Calculated properties

* Al1 Ga5 P6 in P31m: HSE06@PBE calculated band gap 2.21 eV